Calculations on a Ga<sub>i</sub> (q = 0) center in In<sub>2</sub>Ga<sub>2</sub>S<sub>3</sub>Se<sub>3</sub> in Cm (30-atom supercell) with HSE06+D3(BJ) yield a calculated largest gap near E<sub>F</sub> of 0.410 eV and a calculated highest occupied to lowest unoccupied eigenvalue gap of 0.000 eV.
With rev-vdW-DF2, we obtain for a sheet of WMoS<sub>3</sub>Te in Cm (1-layer slab) a formation energy per atom of -0.69 eV/atom.
Calculations on a Bi<sub>Ge</sub> center (next to 2 Ge, 3 Si and 5 W) in W<sub>4</sub>MoGe<sub>5</sub>Si<sub>5</sub> in P1 (sublattice concentration 1/10) with HSEsol yield an average DOS within approximately ±0.4 eV of the Fermi level of 0.135 states/eV per atom.
With HISS, we obtain for a Co<sub>2</sub>NiCu<sub>2</sub>(110) slab in I4mm (film thickness 3.5 Å) (remark: doubtful: the cells may be in different spin or electronic states, so their differences needn't come from the stated change) a magnetic moment of 0.95 μB/atom.
Calculations on the (11-20) surface of FePt2Au in R-3m (4.1 Å film) with PBEsol yield a magnetic moment of 1.01 μB/atom.
Calculations on Ba<sub>3</sub>Au<sub>3</sub>Ag<sub>2</sub> in Cmcm with r2SCAN yield an average DOS within approximately ±0.4 eV of the Fermi level of 0.441 states/eV per atom.
Calculations on NiCu<sub>3</sub> in R-3m with HSE06 yield an average volume per atom of 11.5 Å3/atom.
With vdW-DF-cx, we obtain for a sheet of stannous monofluorophosphate (SnPO<sub>3</sub>F) in P2<sub>1</sub>/c (1-layer slab) an ionization energy of 6.71 eV.
With PET-OMat-S (machine-learned potential), we obtain for a Rh<sub>2</sub>NiAl(110) slab in Fm-3m (film thickness 10.4 Å) a surface energy of 1.92 J m-2.
With HLE16, we obtain for a Lu<sub>Ta</sub> center in wolframite-type scandium orthotantalate in P2/c (sublattice concentration 1/4) a net μ<sub>spin</sub> per cell of 2.002 Bohr magnetons and a largest on-site spin moment of 0.631 Bohr magnetons.
Calculations on a sheet of TaSn<sub>4</sub>S<sub>5</sub>Se<sub>5</sub> in Cm (1-layer slab) with LDA yield an average DOS within approximately ±0.2 eV of the Fermi level of 0.116 states/eV per atom.
Calculations on Te<sub>2</sub>AsPS in C2/m with SCAN+rVV10 yield a formation energy per atom of 0.04 eV/atom.
Calculations on the (11-20) surface of RbCdInCl6 in P312 (13.3 Å film) with HISS yield a calculated minimum direct band gap of 5.287 eV.
With optB88-vdW, we obtain for the (100) surface of RuCu5 in C2/m (7.7 Å film) a work function of 4.95 eV.
With rMS-RPBEl, we obtain for a Cd<sub>Al</sub> center (next to 1 C and 3 N) in Al<sub>6</sub>C<sub>3</sub>N<sub>2</sub> in R-3m (sublattice concentration 1/18) (remark: doubtful: it includes the strain energy of another functional's geometry) a substitution energy E<sub>sub</sub> of 3.14 eV.
With r2SCAN, we obtain for ordered HfTe<sub>1.5</sub>Se<sub>2.5</sub> in Pm a calculated band-gap energy of 0.00 eV.
Calculations on NbCu<sub>2</sub> in I4/mmm with vdW-DF3-opt2 yield an average DOS within approximately ±0.2 eV of the Fermi level of 0.724 states/eV per atom and an average Fermi velocity of 5.650 10⁵ m/s.
Calculations on MgPbSnS<sub>3</sub> in P3m1 with HSE06 yield an a of 3.995 Å and a c lattice constant of 9.959 Å.
With HSE03, we obtain for the (11-20) surface of AuCu2InSn4 in P-3m1 (10.8 Å film) (remark: doubtful: it includes the strain energy of another functional's geometry) a surface energy of 0.57 J m-2.
Calculations on LiCuRuBr6 in R3 with rev-vdW-DF2 yield a mass per unit volume of 5.005 g/cm^3, a mean nearest-neighbor separation of 2.533 Å, an a of 6.478 Å, a c lattice constant of 17.83 Å, an average nearest-neighbor distance around Li (CN = 6) of 2.660 Å and an average nearest-neighbor distance around Cu (CN = 6) of 2.605 Å.
Calculations on Co<sub>3</sub>Pd<sub>2</sub>Ni<sub>5</sub> in Cm with PBEsol yield an average DOS within approximately ±0.4 eV of the Fermi level of 1.266 states/eV per atom, a spin polarization around the Fermi energy of -66.74 % and a largest on-site spin moment of 1.869 Bohr magnetons.
Calculations on an Ag<sub>Ru</sub> center in RuSn<sub>2</sub> in I4/mcm (sublattice concentration 1/8) with LDA yield an average DOS within approximately ±0.4 eV of the Fermi level of 0.544 states/eV per atom.
With PBEsol, we obtain for a Zn<sub>Fe</sub> center (next to 4 Fe and 4 Sn) in Fe<sub>3</sub>Sn in Fm-3m (8.33% Zn-doped) an average DOS within approximately ±0.4 eV of the Fermi level of 0.820 states/eV per atom, a spin polarization around the Fermi energy of -37.72 %, a net μ<sub>spin</sub> per cell of 23.46 Bohr magnetons and a largest on-site spin moment of 2.533 Bohr magnetons.
With HSE06, we obtain for a BaCdOPo(11-20) slab in P6<sub>3</sub>mc (film thickness 8.9 Å) a calculated minimum direct band gap of 2.449 eV.
With r2SCAN, we obtain for the (101) surface of Co2PdNi2 in I4/mmm (10.0 Å film) a work function of 4.47 eV.
With MS1, we obtain for Co substituting for Cu in delafossite CuAlO2 in R-3m (1 in 16) a net μ<sub>spin</sub> per cell of 2 Bohr magnetons and a largest on-site spin moment of 1.950 Bohr magnetons.
Calculations on BeCdGe<sub>2</sub>As<sub>4</sub> in I-4 with r2SCAN yield a mass per unit volume of 5.230 g/cm^3, a mean nearest-neighbor separation of 2.375 Å, an a of 5.664 Å, a c lattice constant of 11.21 Å, an average nearest-neighbor distance around Cd (CN = 4) of 2.590 Å and an average nearest-neighbor distance around Be (CN = 4) of 2.301 Å.
Calculations on Te substituting for As in In6P3As2Sb in P1 (1 in 6) with r2SCAN yield an a of 6.119 Å, a b-axis lattice constant of 7.469 Å, a c lattice constant of 8.689 Å, a mean distance between the dopant and its 4 nearest neighbours of 2.890 Å and a ΔV/V (per-atom volumes) of 2.284 %.
With r2SCAN, we obtain for a V<sub>Fe</sub> (q = 0) center (6-fold site) in HfW<sub>2</sub>Fe<sub>9</sub> in R-3m (36-atom supercell) an average DOS within approximately ±0.4 eV of the Fermi level of 0.710 states/eV per atom, a spin polarization around the Fermi energy of 5.77 %, a net μ<sub>spin</sub> per cell of 58.3 Bohr magnetons and a largest on-site spin moment of 2.657 Bohr magnetons.
Calculations on a neutral Ca vacancy in Ca3La5Se8 in R-3m (32-atom cell, from the pure elements) with WC (remark: doubtful: it includes the strain energy of another functional's geometry) yield a formation energy of 2.37 eV.
Calculations on Sr<sub>3</sub>PtIn<sub>3</sub>Sn<sub>2</sub> in P-62m with LDA (VWN) yield an average DOS within approximately ±0.4 eV of the Fermi level of 0.461 states/eV per atom.
Calculations on SrNiTeO<sub>6</sub> in P312 with r2SCAN yield a formation energy per atom of -1.65 eV/atom.